Computed values

formula; system; method; remark; dissolution energy (referenced to the free gas, negative if favorable) [eV]
Si₃₂P₄O₇₄ supercell representing PSG with Si/P = 8; one N2 molecule, most favorable site in one cell, center to nearest glass atom 2.99 Å before insertion, shortest contact after insertion 2.92 Å for N–O; PBE0-D3(BJ) on r²SCAN+rVV10 geometries; "not checked against measurements; the glass is a bond-switching model"; -0.19